Relaxed structures from a DFT study of an adatom of H on free-standing monolayer BiOCl

They can include metastable forms and reference structures, such as a clean host or a free molecule. Learned potentials proposed many of the starting structures, and made any amorphous part.

A slab (Bi50Cl50HO50, net moment 1 μB), relaxed in r2SCAN+rVV10:
151
Lattice="19.2536 0 0 0 19.2536 0 0 0 21" pbc="T T F"
Bi 1.965 17.325 7.653
Cl 3.862 0.034 7.777
Cl 0.001 15.423 7.787
Cl 3.862 15.372 7.773
Cl 0.002 19.236 7.794
Cl 7.744 0.02 7.976
Cl 11.563 3.841 7.987
Cl 15.406 3.841 7.984
Cl 3.857 3.889 7.982
Cl 7.715 3.867 7.981
Cl 19.223 3.874 7.991
Cl 0 7.702 7.99
Cl 3.84 7.702 7.992
Cl 7.702 7.702 7.986
Cl 11.558 7.701 7.984
Cl 15.397 7.702 7.98
Cl 3.857 11.516 7.982
Cl 7.713 11.536 7.981
Cl 19.224 11.528 7.991
Cl 11.561 11.561 7.987
Cl 15.406 11.561 7.985
Cl 7.744 15.383 7.976
Cl 11.556 15.406 7.988
Cl 15.422 15.438 7.983
Cl 11.557 19.25 7.988
Cl 15.423 19.214 7.983
Bi 1.922 1.915 9.432
Bi 9.621 1.919 9.375
Bi 13.462 1.921 9.385
Bi 5.806 1.958 9.385
Bi 17.296 1.96 9.399
Bi 1.928 5.767 9.373
Bi 5.771 5.78 9.373
Bi 9.624 5.775 9.377
Bi 13.47 5.778 9.373
Bi 17.323 5.781 9.368
Bi 1.928 9.634 9.373
Bi 5.772 9.622 9.373
Bi 9.625 9.628 9.377
Bi 13.47 9.626 9.373
Bi 17.323 9.621 9.368
Bi 5.807 13.444 9.385
Bi 17.294 13.443 9.401
Bi 1.919 13.487 9.434
Bi 9.622 13.483 9.374
Bi 13.462 13.483 9.385
Bi 5.761 17.329 9.418
Bi 9.6 17.327 9.379
Bi 13.445 17.328 9.38
Bi 17.253 17.328 9.383
H 0.896 17.32 10.28
O 5.79 0.028 10.604
O 9.619 0.002 10.644
O 3.871 1.939 10.605
O 7.705 1.948 10.637
O 11.554 1.92 10.644
O 15.409 1.924 10.644
O 19.211 1.954 10.646
O 13.475 3.843 10.638
O 5.788 3.859 10.64
O 9.635 3.856 10.643
O 17.304 3.864 10.638
O 3.848 5.769 10.643
O 7.706 5.784 10.639
O 11.557 5.775 10.643
O 15.39 5.781 10.64
O 19.247 5.779 10.639
O 1.924 7.701 10.637
O 5.77 7.701 10.643
O 9.633 7.701 10.643
O 13.471 7.701 10.636
O 17.322 7.702 10.642
O 3.848 9.634 10.643
O 7.706 9.619 10.639
O 11.556 9.627 10.643
O 15.389 9.621 10.64
O 19.248 9.624 10.639
O 5.788 11.544 10.64
O 9.635 11.546 10.643
O 17.304 11.539 10.639
O 13.474 11.559 10.639
O 19.21 13.448 10.648
O 3.87 13.465 10.604
O 7.705 13.455 10.637
O 11.553 13.482 10.644
O 15.409 13.477 10.644
O 5.79 15.374 10.603
O 9.619 15.401 10.643
O 13.477 15.406 10.647
O 17.348 15.417 10.634
O 7.68 17.328 10.647
O 11.543 17.328 10.644
O 15.404 17.327 10.632
O 13.477 19.249 10.647
O 17.349 19.238 10.633
O 1.889 0.118 10.705
O 1.916 3.84 10.656
O 1.916 11.564 10.656
O 1.886 15.285 10.707
O 0.02 17.326 10.709
O 3.949 17.328 10.662
Bi 3.781 15.472 11.839
Bi 3.781 19.182 11.839
Bi 7.669 0.002 11.919
Bi 11.539 -0.002 11.909
Bi 15.417 -0.001 11.919
Bi 0.043 0.08 11.939
Bi 3.859 3.832 11.91
Bi 7.707 3.857 11.921
Bi 11.545 3.852 11.908
Bi 15.387 3.865 11.915
Bi 19.247 3.877 11.925
Bi -0.001 7.7 11.9
Bi 3.847 7.701 11.903
Bi 7.701 7.701 11.903
Bi 11.55 7.701 11.907
Bi 15.395 7.701 11.903
Bi 7.707 11.545 11.921
Bi 15.387 11.538 11.916
Bi 19.247 11.523 11.926
Bi 3.859 11.569 11.91
Bi 11.546 11.551 11.908
Bi 0.042 15.32 11.943
Bi 7.668 15.399 11.918
Bi 11.54 15.404 11.91
Bi 15.416 15.404 11.92
Cl 9.63 1.933 13.293
Cl 13.488 1.918 13.291
Cl 17.308 1.945 13.3
Cl 1.879 1.998 13.345
Cl 5.806 1.959 13.278
Cl 1.917 5.776 13.289
Cl 5.775 5.775 13.29
Cl 9.636 5.78 13.299
Cl 13.477 5.773 13.299
Cl 17.317 5.779 13.297
Cl 1.916 9.627 13.29
Cl 5.774 9.629 13.29
Cl 9.636 9.622 13.299
Cl 13.476 9.628 13.299
Cl 17.317 9.624 13.298
Cl 1.879 13.406 13.347
Cl 5.806 13.444 13.278
Cl 9.629 13.47 13.293
Cl 13.486 13.483 13.292
Cl 17.305 13.456 13.301
Cl 1.948 17.327 13.301
Cl 5.862 17.328 13.316
Cl 9.62 17.329 13.286
Cl 13.496 17.327 13.286
Cl 17.299 17.327 13.279

A slab (Bi50Cl50HO50, net moment 1 μB), relaxed in HSE06:
151
Lattice="19.2772 0 0 0 19.2772 0 0 0 21" pbc="T T F"
Bi 1.951 17.347 7.556
Cl 3.856 0.01 7.822
Cl 0.018 15.445 7.81
Cl 3.855 15.41 7.818
Cl 0.017 19.252 7.813
Cl 7.761 0.024 8.062
Cl 11.581 3.845 8.07
Cl 15.431 3.845 8.065
Cl 3.864 3.903 8.065
Cl 7.725 3.873 8.066
Cl 19.248 3.888 8.073
Cl 0.003 7.712 8.073
Cl 3.847 7.712 8.077
Cl 7.713 7.711 8.069
Cl 11.578 7.71 8.068
Cl 15.417 7.711 8.063
Cl 3.864 11.521 8.065
Cl 7.724 11.549 8.066
Cl 19.248 11.534 8.074
Cl 11.579 11.574 8.07
Cl 15.431 11.575 8.065
Cl 7.762 15.399 8.062
Cl 11.572 15.424 8.071
Cl 15.443 15.462 8.062
Cl 15.445 19.231 8.062
Cl 11.573 19.274 8.07
Bi 1.934 1.915 9.532
Bi 9.634 1.917 9.47
Bi 13.475 1.924 9.479
Bi 5.822 1.961 9.483
Bi 17.313 1.968 9.491
Bi 1.933 5.772 9.466
Bi 5.78 5.786 9.468
Bi 9.637 5.781 9.473
Bi 13.488 5.786 9.466
Bi 17.349 5.787 9.46
Bi 1.933 9.646 9.466
Bi 5.781 9.633 9.468
Bi 9.638 9.64 9.473
Bi 13.489 9.636 9.466
Bi 17.349 9.634 9.46
Bi 1.933 13.504 9.532
Bi 5.821 13.457 9.484
Bi 9.635 13.503 9.47
Bi 13.476 13.499 9.479
Bi 17.312 13.453 9.492
Bi 5.764 17.348 9.525
Bi 9.61 17.348 9.477
Bi 13.457 17.35 9.472
Bi 17.263 17.35 9.468
H 0.878 17.347 10.331
O 5.8 0.031 10.693
O 9.633 0.003 10.731
O 3.881 1.946 10.692
O 11.571 1.924 10.729
O 15.431 1.929 10.726
O 7.716 1.953 10.724
O 19.235 1.95 10.731
O 1.92 3.84 10.741
O 13.494 3.849 10.724
O 5.799 3.864 10.728
O 9.65 3.862 10.73
O 17.327 3.867 10.721
O 3.854 5.774 10.731
O 7.718 5.793 10.726
O 11.574 5.783 10.729
O 15.411 5.788 10.726
O 19.274 5.786 10.725
O 1.929 7.711 10.724
O 5.776 7.71 10.732
O 9.648 7.71 10.731
O 13.491 7.711 10.721
O 17.347 7.711 10.727
O 3.854 9.647 10.732
O 7.718 9.628 10.726
O 11.574 9.638 10.729
O 15.411 9.633 10.726
O 19.274 9.636 10.725
O 1.92 11.581 10.742
O 5.799 11.557 10.728
O 9.65 11.558 10.73
O 13.493 11.572 10.725
O 17.327 11.555 10.722
O 3.881 13.475 10.692
O 7.716 13.468 10.725
O 11.57 13.497 10.73
O 15.43 13.492 10.727
O 19.235 13.47 10.73
O 5.8 15.389 10.694
O 9.633 15.419 10.731
O 13.493 15.425 10.73
O 17.366 15.436 10.712
O 7.69 17.349 10.738
O 11.559 17.349 10.731
O 15.424 17.349 10.711
O 13.493 19.273 10.73
O 17.367 19.261 10.711
O 1.903 0.142 10.819
O 1.903 15.279 10.818
O 0.021 17.349 10.783
O 3.985 17.348 10.794
Bi 3.788 15.489 11.936
Bi 3.788 19.206 11.937
Bi 7.678 0.001 12.001
Bi 15.44 0 11.994
Bi 0.044 0.085 12.014
Bi 3.869 3.837 11.988
Bi 7.721 3.863 12.002
Bi 11.561 3.858 11.987
Bi 15.405 3.872 11.992
Bi 19.274 3.882 12.004
Bi 0.002 7.709 11.976
Bi 3.852 7.71 11.981
Bi 7.713 7.71 11.982
Bi 11.567 7.711 11.985
Bi 15.419 7.711 11.978
Bi 15.406 11.55 11.993
Bi 19.275 11.537 12.004
Bi 3.869 11.581 11.988
Bi 7.723 11.557 12.003
Bi 11.562 11.564 11.987
Bi 0.044 15.334 12.014
Bi 7.677 15.417 12.002
Bi 11.559 15.423 11.988
Bi 15.442 15.424 11.994
Bi 11.558 19.275 11.988
Cl 9.645 1.941 13.382
Cl 13.508 1.922 13.379
Cl 17.328 1.942 13.386
Cl 1.865 2.007 13.444
Cl 5.825 1.973 13.375
Cl 1.916 5.781 13.378
Cl 5.782 5.782 13.38
Cl 9.652 5.787 13.39
Cl 13.498 5.779 13.388
Cl 17.341 5.783 13.386
Cl 1.915 9.642 13.378
Cl 5.781 9.64 13.381
Cl 9.65 9.634 13.39
Cl 13.497 9.641 13.388
Cl 17.341 9.639 13.386
Cl 1.866 13.417 13.444
Cl 5.827 13.45 13.375
Cl 9.644 13.481 13.382
Cl 13.504 13.498 13.379
Cl 17.327 13.48 13.386
Cl 13.51 17.349 13.371
Cl 17.303 17.349 13.368
Cl 1.969 17.351 13.399
Cl 5.899 17.351 13.424
Cl 9.639 17.351 13.374

A slab (Bi50Cl50HO50, charge +1), relaxed in HSE06:
151
Lattice="19.2772 0 0 0 19.2772 0 0 0 21" pbc="T T F"
Cl 0.02 0.001 7.295
Cl 3.851 0.004 7.277
Cl 7.725 0.004 7.268
Cl 11.601 0.003 7.278
Cl 15.435 0 7.296
Cl 0.011 3.857 7.294
Cl 3.849 3.859 7.279
Cl 7.725 3.858 7.27
Cl 11.601 3.857 7.279
Cl 15.44 3.855 7.294
Cl 0.003 7.694 7.292
Cl 3.854 7.708 7.272
Cl 7.725 7.715 7.275
Cl 11.595 7.707 7.272
Cl 15.443 7.694 7.292
Cl 0.003 11.573 7.288
Cl 3.858 11.567 7.279
Cl 7.726 11.566 7.277
Cl 11.591 11.57 7.279
Cl 15.444 11.574 7.288
Cl 0.007 15.439 7.292
Cl 3.856 15.425 7.271
Cl 7.725 15.421 7.273
Cl 11.595 15.428 7.272
Cl 15.447 15.441 7.292
Bi 5.797 1.93 8.65
Bi 1.964 5.81 8.644
Bi 13.482 5.81 8.645
Bi 1.959 17.33 8.641
Bi 13.481 17.329 8.643
Bi 1.933 1.932 8.655
Bi 9.646 1.931 8.65
Bi 13.509 1.933 8.657
Bi 17.359 1.931 8.691
Bi 5.799 5.789 8.657
Bi 9.645 5.79 8.657
Bi 17.361 5.772 8.672
Bi 1.94 9.646 8.667
Bi 5.798 9.644 8.662
Bi 9.647 9.644 8.662
Bi 13.507 9.645 8.667
Bi 17.363 9.641 8.669
Bi 1.943 13.488 8.663
Bi 5.797 13.493 8.661
Bi 9.647 13.491 8.661
Bi 13.501 13.487 8.664
Bi 17.36 13.5 8.671
Bi 5.799 17.348 8.654
Bi 9.644 17.347 8.654
Bi 17.358 17.361 8.675
O 5.799 0.003 9.91
O 9.648 0.003 9.911
O 3.867 1.932 9.915
O 7.723 1.93 9.91
O 11.58 1.932 9.916
O 1.936 3.867 9.926
O 5.799 3.857 9.913
O 9.648 3.857 9.913
O 13.51 3.866 9.926
O 0.022 5.774 9.934
O 3.871 5.787 9.915
O 7.724 5.787 9.917
O 11.576 5.787 9.916
O 15.425 5.774 9.935
O 1.937 7.714 9.923
O 5.795 7.715 9.919
O 9.652 7.715 9.919
O 13.51 7.714 9.923
O 17.362 7.704 9.932
O 0.009 9.64 9.932
O 3.866 9.641 9.923
O 7.724 9.642 9.919
O 11.581 9.641 9.923
O 15.438 9.64 9.932
O 1.936 11.569 9.927
O 5.794 11.567 9.922
O 9.653 11.567 9.922
O 13.511 11.569 9.927
O 17.362 11.571 9.929
O 0.012 13.501 9.934
O 3.868 13.495 9.921
O 7.723 13.493 9.919
O 11.579 13.496 9.921
O 15.435 13.501 9.934
O 1.938 15.421 9.924
O 5.797 15.422 9.916
O 9.649 15.422 9.917
O 13.509 15.421 9.925
O 17.362 15.439 9.942
O 3.872 17.347 9.913
O 11.575 17.347 9.914
O 0.023 17.358 9.933
O 7.723 17.351 9.914
O 15.425 17.358 9.934
O 1.944 19.271 9.917
O 13.504 19.271 9.919
O 17.362 0.015 9.967
O 0.01 1.928 9.952
O 15.438 1.929 9.952
O 17.363 3.838 9.963
Bi 0.084 19.233 11.141
Bi 15.36 19.234 11.144
Bi 3.889 0.006 11.179
Bi 7.722 0.001 11.169
Bi 11.554 0.007 11.18
Bi 0.079 3.918 11.152
Bi 3.889 3.851 11.181
Bi 7.722 3.859 11.172
Bi 11.555 3.853 11.181
Bi 15.365 3.918 11.154
Bi 0.011 7.73 11.192
Bi 3.873 7.715 11.177
Bi 7.722 7.715 11.18
Bi 11.573 7.716 11.177
Bi 15.437 7.73 11.192
Bi 0.011 11.568 11.19
Bi 3.871 11.569 11.183
Bi 7.722 11.569 11.184
Bi 11.574 11.567 11.183
Bi 15.435 11.567 11.19
Bi 0.024 15.4 11.186
Bi 3.875 15.425 11.177
Bi 7.722 15.422 11.177
Bi 11.568 15.422 11.177
Bi 15.419 15.4 11.187
Cl 1.973 1.926 12.577
Cl 5.792 1.93 12.561
Cl 9.657 1.929 12.562
Cl 13.478 1.925 12.577
Cl 1.927 5.764 12.572
Cl 5.796 5.779 12.563
Cl 9.653 5.778 12.563
Cl 13.521 5.763 12.573
Cl 17.362 5.775 12.593
Cl 1.932 9.635 12.571
Cl 5.795 9.638 12.565
Cl 9.655 9.638 12.565
Cl 13.515 9.636 12.571
Cl 17.362 9.631 12.577
Cl 1.933 13.504 12.571
Cl 5.797 13.496 12.564
Cl 9.653 13.498 12.565
Cl 13.517 13.507 12.572
Cl 17.364 13.503 12.578
Cl 1.945 17.369 12.573
Cl 5.796 17.357 12.561
Cl 9.653 17.358 12.562
Cl 13.508 17.369 12.573
Cl 17.366 17.395 12.679
H 17.368 0.142 13.732
Cl 17.371 1.446 13.694

A slab (Bi50Cl50HO50, charge +1), relaxed in HSE06:
151
Lattice="19.2772 0 0 0 19.2772 0 0 0 21" pbc="T T F"
Cl 0.005 0.003 7.304
Cl 3.838 0.002 7.286
Cl 7.711 0.002 7.276
Cl 11.585 0.002 7.286
Cl 15.417 0.003 7.304
Cl -0.001 3.856 7.303
Cl 3.836 3.858 7.287
Cl 7.711 3.859 7.278
Cl 11.586 3.858 7.287
Cl 15.424 3.856 7.303
Cl 3.841 7.708 7.281
Cl 7.711 7.716 7.284
Cl 11.582 7.708 7.281
Cl 15.431 7.693 7.3
Cl 19.269 7.693 7.3
Cl 3.844 11.568 7.287
Cl 7.711 11.565 7.285
Cl 11.578 11.568 7.287
Cl 15.432 11.573 7.296
Cl 19.268 11.573 7.296
Cl 3.841 15.425 7.28
Cl 7.711 15.419 7.281
Cl 11.581 15.425 7.28
Cl 15.431 15.44 7.3
Cl 19.268 15.44 7.3
Bi 1.95 17.328 8.65
Bi 13.473 17.328 8.65
Bi 1.922 1.932 8.664
Bi 5.786 1.93 8.659
Bi 9.636 1.93 8.659
Bi 13.5 1.932 8.664
Bi 17.35 1.928 8.699
Bi 1.952 5.809 8.653
Bi 5.789 5.788 8.666
Bi 9.634 5.788 8.666
Bi 13.47 5.809 8.653
Bi 17.35 5.77 8.681
Bi 1.928 9.644 8.676
Bi 5.787 9.643 8.671
Bi 9.636 9.643 8.671
Bi 13.494 9.644 8.676
Bi 17.35 9.639 8.677
Bi 1.934 13.486 8.671
Bi 5.787 13.491 8.669
Bi 9.636 13.491 8.669
Bi 13.489 13.486 8.671
Bi 17.35 13.498 8.679
Bi 5.789 17.348 8.662
Bi 9.634 17.348 8.662
Bi 17.35 17.359 8.684
O 5.787 0.002 9.919
O 9.635 0.002 9.919
O 3.856 1.932 9.924
O 7.711 1.93 9.919
O 11.566 1.932 9.923
O 1.925 3.866 9.935
O 5.787 3.857 9.922
O 9.635 3.857 9.922
O 13.498 3.866 9.935
O 0.01 5.773 9.943
O 3.859 5.787 9.925
O 7.711 5.787 9.926
O 11.564 5.787 9.925
O 15.413 5.773 9.943
O 1.925 7.713 9.932
O 5.783 7.715 9.928
O 9.64 7.715 9.928
O 13.497 7.713 9.932
O 17.35 7.703 9.941
O 3.853 9.64 9.931
O 7.711 9.641 9.928
O 11.569 9.64 9.931
O 15.426 9.639 9.94
O 19.274 9.639 9.94
O 1.924 11.568 9.935
O 5.782 11.567 9.931
O 9.641 11.567 9.931
O 13.499 11.568 9.935
O 17.35 11.57 9.937
O -0.001 13.5 9.942
O 3.855 13.494 9.929
O 7.711 13.492 9.927
O 11.567 13.495 9.929
O 15.423 13.5 9.942
O 1.926 15.421 9.932
O 5.785 15.421 9.925
O 9.637 15.421 9.925
O 13.497 15.421 9.932
O 17.35 15.44 9.95
O 3.86 17.346 9.921
O 7.711 17.35 9.922
O 11.562 17.346 9.921
O 0.01 17.358 9.941
O 15.412 17.359 9.941
O 1.933 19.271 9.926
O 13.49 19.271 9.926
O 17.35 0.015 9.974
O -0.002 1.929 9.96
O 15.424 1.929 9.96
O 17.35 3.838 9.972
Bi 3.878 0.005 11.188
Bi 7.711 0.001 11.177
Bi 11.544 0.005 11.188
Bi 0.068 3.916 11.161
Bi 3.878 3.851 11.19
Bi 7.711 3.857 11.181
Bi 11.544 3.851 11.19
Bi 15.354 3.916 11.161
Bi -0.002 7.729 11.201
Bi 3.861 7.714 11.186
Bi 7.711 7.714 11.189
Bi 11.561 7.714 11.186
Bi 15.424 7.729 11.201
Bi 0 11.566 11.198
Bi 3.86 11.567 11.191
Bi 7.711 11.568 11.192
Bi 11.563 11.567 11.191
Bi 15.423 11.566 11.198
Bi 0.015 15.397 11.194
Bi 3.866 15.423 11.185
Bi 7.711 15.421 11.185
Bi 11.557 15.423 11.185
Bi 15.408 15.397 11.194
Bi 0.074 19.232 11.151
Bi 15.348 19.232 11.151
Cl 1.963 1.926 12.585
Cl 5.78 1.929 12.57
Cl 9.643 1.929 12.57
Cl 13.46 1.926 12.585
Cl 1.915 5.764 12.581
Cl 5.782 5.779 12.572
Cl 9.64 5.779 12.572
Cl 13.507 5.764 12.581
Cl 17.35 5.776 12.602
Cl 1.919 9.636 12.58
Cl 5.781 9.639 12.574
Cl 9.642 9.639 12.574
Cl 13.504 9.636 12.58
Cl 17.35 9.631 12.586
Cl 1.918 13.506 12.58
Cl 5.782 13.497 12.573
Cl 9.64 13.497 12.573
Cl 13.505 13.506 12.58
Cl 17.35 13.504 12.586
Cl 1.931 17.37 12.581
Cl 5.783 17.356 12.57
Cl 9.639 17.356 12.57
Cl 13.492 17.37 12.581
Cl 17.35 17.404 12.688
H 17.349 0.159 13.724
Cl 17.35 1.462 13.672

A slab (Bi50Cl50HO50, net moment 1 μB), relaxed in HSE06:
151
Lattice="19.2772 0 0 0 19.2772 0 0 0 21" pbc="T T F"
Cl 7.712 -0.002 6.993
Cl 11.598 3.83 6.987
Cl 3.882 3.882 7
Cl 7.718 3.853 6.981
Cl 15.399 3.871 7.01
Cl 19.257 3.936 6.97
Cl -0.002 7.712 6.993
Cl 3.852 7.718 6.981
Cl 7.72 7.72 6.968
Cl 11.573 7.717 6.97
Cl 15.414 7.713 6.984
Cl 3.829 11.598 6.987
Cl 7.717 11.573 6.97
Cl 11.588 11.588 6.975
Cl 15.435 11.601 6.993
Cl 19.256 11.61 7.002
Cl 3.871 15.4 7.01
Cl 7.713 15.414 6.984
Cl 11.601 15.434 6.993
Cl 15.484 15.485 7.045
Cl 19.148 15.46 7
Cl 15.457 19.15 7
Cl 3.937 19.257 6.97
Cl 11.61 19.256 7.003
Cl 19.2 19.2 7.059
Bi 5.755 1.929 8.37
Bi 9.633 1.924 8.379
Bi 13.508 1.943 8.403
Bi 1.929 5.755 8.37
Bi 5.789 5.789 8.363
Bi 9.638 5.786 8.376
Bi 13.49 5.795 8.368
Bi 17.347 5.752 8.374
Bi 1.924 9.633 8.379
Bi 5.786 9.638 8.376
Bi 9.639 9.639 8.371
Bi 13.492 9.636 8.38
Bi 17.351 9.632 8.386
Bi 1.943 13.507 8.403
Bi 5.795 13.489 8.368
Bi 9.636 13.492 8.38
Bi 13.477 13.477 8.397
Bi 17.341 13.5 8.393
Bi 5.752 17.347 8.374
Bi 13.501 17.341 8.393
Bi 9.632 17.351 8.386
Bi 1.868 1.868 8.493
Bi 17.405 1.874 8.489
Bi 1.874 17.405 8.489
Bi 17.384 17.383 8.604
O 5.771 0.001 9.633
O 9.64 0.001 9.64
O 7.71 1.928 9.631
O 11.583 1.923 9.636
O 19.27 2.062 9.632
O 9.645 3.847 9.627
O 5.792 3.876 9.638
O 13.491 3.862 9.644
O 0.001 5.771 9.633
O 3.876 5.792 9.638
O 7.724 5.791 9.627
O 11.562 5.785 9.635
O 15.396 5.791 9.649
O 1.928 7.71 9.631
O 5.791 7.724 9.627
O 9.642 7.716 9.622
O 13.486 7.721 9.631
O 17.347 7.71 9.64
O 0.001 9.64 9.64
O 3.847 9.645 9.627
O 7.716 9.642 9.622
O 11.566 9.644 9.63
O 15.422 9.64 9.635
O 1.923 11.583 9.636
O 5.785 11.562 9.635
O 9.644 11.566 9.63
O 13.491 11.568 9.64
O 17.347 11.563 9.648
O 3.862 13.49 9.644
O 7.721 13.485 9.631
O 11.568 13.491 9.64
O 5.791 15.395 9.649
O 9.64 15.422 9.635
O 7.711 17.347 9.64
O 11.563 17.347 9.648
O 2.062 19.27 9.632
O 15.411 1.946 9.711
O 3.872 1.959 9.682
O 1.959 3.871 9.682
O 17.314 3.882 9.69
O 15.41 13.493 9.674
O 19.263 13.515 9.659
O 1.946 15.411 9.712
O 13.493 15.41 9.674
O 17.313 15.427 9.726
O 19.254 17.215 9.666
O 3.882 17.314 9.69
O 15.427 17.313 9.726
O 13.515 19.263 9.659
O 17.215 19.254 9.665
Bi 3.863 0.001 10.877
Bi 7.701 0.001 10.893
Bi 15.382 0.016 10.917
Bi 7.713 3.847 10.892
Bi 0.001 3.863 10.877
Bi 3.895 3.895 10.894
Bi 11.555 3.856 10.897
Bi 15.39 3.901 10.907
Bi 0.001 7.701 10.893
Bi 3.847 7.713 10.891
Bi 7.711 7.711 10.883
Bi 11.568 7.711 10.89
Bi 15.429 7.712 10.898
Bi 15.429 11.548 10.91
Bi 3.857 11.555 10.897
Bi 7.711 11.567 10.89
Bi 11.558 11.558 10.897
Bi 19.274 11.556 10.906
Bi 0.016 15.382 10.917
Bi 3.901 15.39 10.907
Bi 7.713 15.429 10.898
Bi 11.548 15.429 10.91
Bi 15.36 15.36 10.947
Bi 11.557 19.274 10.906
Bi 19.27 19.27 12.23
Cl 9.644 1.926 12.288
Cl 13.451 1.935 12.323
Cl 5.843 1.959 12.306
Cl 1.959 5.843 12.306
Cl 5.806 5.807 12.293
Cl 9.644 5.785 12.288
Cl 13.47 5.799 12.302
Cl 17.32 5.841 12.313
Cl 1.926 9.644 12.288
Cl 5.785 9.644 12.287
Cl 9.642 9.642 12.288
Cl 13.485 9.64 12.297
Cl 17.352 9.64 12.298
Cl 17.328 13.436 12.333
Cl 1.935 13.45 12.323
Cl 5.798 13.47 12.302
Cl 9.64 13.485 12.297
Cl 13.484 13.483 12.322
Cl 5.841 17.32 12.313
Cl 13.436 17.328 12.333
Cl 9.64 17.352 12.298
Cl 1.939 1.939 12.471
Cl 17.341 1.94 12.494
Cl 1.94 17.341 12.495
Cl 17.347 17.347 12.528
H 0.011 0.011 14.032

A slab (Bi50Cl50HO50, net moment 1 μB), relaxed in HSE06:
151
Lattice="19.2772 0 0 0 19.2772 0 0 0 21" pbc="T T F"
Cl 0.003 -0.001 7.327
Cl 3.837 0.001 7.31
Cl 7.711 0.001 7.301
Cl 11.585 0.001 7.31
Cl 15.418 -0.001 7.327
Cl -0.001 3.854 7.327
Cl 3.835 3.856 7.311
Cl 7.711 3.857 7.303
Cl 11.587 3.857 7.311
Cl 15.424 3.855 7.327
Cl 3.841 7.706 7.307
Cl 7.711 7.713 7.309
Cl 11.581 7.706 7.307
Cl 15.432 7.692 7.326
Cl 19.268 7.692 7.326
Cl 3.844 11.567 7.313
Cl 7.711 11.564 7.31
Cl 11.578 11.566 7.313
Cl 15.432 11.572 7.323
Cl 19.267 11.572 7.323
Cl 3.841 15.423 7.305
Cl 7.711 15.418 7.305
Cl 11.581 15.423 7.305
Cl 15.43 15.436 7.326
Cl 19.268 15.437 7.326
Bi 1.925 1.932 8.701
Bi 5.786 1.929 8.698
Bi 9.636 1.929 8.698
Bi 13.497 1.932 8.701
Bi 17.35 1.925 8.737
Bi 1.95 5.807 8.694
Bi 5.788 5.788 8.706
Bi 9.634 5.788 8.706
Bi 13.471 5.807 8.694
Bi 17.349 5.77 8.721
Bi 1.928 9.643 8.717
Bi 5.786 9.641 8.711
Bi 9.636 9.641 8.711
Bi 13.494 9.643 8.717
Bi 17.35 9.638 8.719
Bi 1.933 13.484 8.712
Bi 5.787 13.489 8.709
Bi 9.636 13.489 8.709
Bi 13.489 13.484 8.711
Bi 17.35 13.499 8.721
Bi 1.95 17.327 8.689
Bi 5.789 17.345 8.701
Bi 9.633 17.345 8.701
Bi 13.473 17.326 8.689
Bi 17.35 17.36 8.725
O 5.787 0.001 9.954
O 9.635 0.001 9.954
O 17.349 0.013 10.011
O -0.002 1.926 9.994
O 3.855 1.93 9.959
O 7.711 1.928 9.954
O 11.566 1.93 9.959
O 15.424 1.926 9.994
O 17.35 3.834 10.007
O 1.924 3.864 9.971
O 5.787 3.855 9.958
O 9.635 3.855 9.958
O 13.498 3.864 9.971
O 0.009 5.771 9.981
O 3.858 5.785 9.961
O 7.711 5.785 9.962
O 11.564 5.785 9.961
O 15.414 5.771 9.981
O 1.924 7.711 9.969
O 5.783 7.712 9.965
O 9.639 7.712 9.966
O 13.498 7.711 9.969
O 17.35 7.701 9.978
O 3.853 9.639 9.969
O 7.711 9.639 9.965
O 11.569 9.639 9.969
O 15.426 9.638 9.979
O 19.273 9.638 9.979
O 1.923 11.567 9.973
O 5.782 11.565 9.968
O 9.64 11.565 9.968
O 13.499 11.567 9.973
O 17.35 11.569 9.975
O 0 13.5 9.981
O 3.855 13.493 9.966
O 7.711 13.491 9.964
O 11.567 13.493 9.966
O 15.422 13.5 9.981
O 1.925 15.419 9.97
O 5.785 15.42 9.961
O 9.637 15.42 9.961
O 13.497 15.419 9.969
O 17.35 15.44 9.989
O 3.86 17.345 9.957
O 7.711 17.348 9.958
O 11.562 17.345 9.957
O 0.011 17.357 9.978
O 15.411 17.357 9.978
O 1.933 19.27 9.96
O 13.489 19.27 9.96
Bi 3.88 0.003 11.221
Bi 7.711 0 11.211
Bi 11.543 0.003 11.221
Bi 11.545 3.85 11.224
Bi 0.064 3.912 11.195
Bi 3.877 3.85 11.223
Bi 7.711 3.856 11.214
Bi 15.357 3.912 11.196
Bi -0.002 7.727 11.236
Bi 3.86 7.712 11.221
Bi 7.711 7.713 11.223
Bi 11.561 7.712 11.221
Bi 15.424 7.727 11.236
Bi -0.001 11.565 11.234
Bi 3.859 11.566 11.226
Bi 7.711 11.566 11.226
Bi 11.563 11.566 11.226
Bi 15.423 11.565 11.234
Bi 0.017 15.397 11.227
Bi 3.866 15.422 11.219
Bi 7.711 15.419 11.219
Bi 11.556 15.422 11.219
Bi 15.405 15.397 11.227
Bi 0.079 19.234 11.183
Bi 15.344 19.234 11.183
Cl 1.96 1.923 12.632
Cl 5.78 1.926 12.616
Cl 9.642 1.927 12.616
Cl 13.462 1.924 12.632
Cl 1.916 5.762 12.627
Cl 5.782 5.777 12.62
Cl 9.64 5.777 12.62
Cl 13.506 5.762 12.628
Cl 1.919 9.634 12.628
Cl 5.781 9.637 12.622
Cl 9.641 9.637 12.622
Cl 13.503 9.634 12.628
Cl 17.35 9.63 12.634
Cl 1.919 13.505 12.628
Cl 5.782 13.496 12.621
Cl 9.64 13.496 12.621
Cl 13.503 13.504 12.628
Cl 17.35 13.501 12.635
Cl 1.934 17.367 12.626
Cl 5.783 17.355 12.617
Cl 9.639 17.355 12.617
Cl 13.488 17.367 12.626
Cl 17.35 5.768 12.651
Cl 17.349 17.414 12.756
H 17.349 0.118 13.66
Cl 17.35 1.431 13.699
